Simulation summary

monoclinic ZrO2 in P21/c, Si on Zr's site next to interstitial H, charge +1, C1 symmetry, local vibrational mode: the highest of 6, mainly a stretch of O-H by r2SCAN meta-GGA (remark: rough, as the stretch pulls hard on its neighbours) => harmonic frequency shift on replacing the defect's hydrogen with deuterium -884.9 cm⁻¹, H/D wavenumber ratio in the harmonic approximation on deuteration of the defect 1.372, Δω_harm (¹⁶O → ¹⁸O at an O site 0.99 Å from the defect H) -11.0 cm⁻¹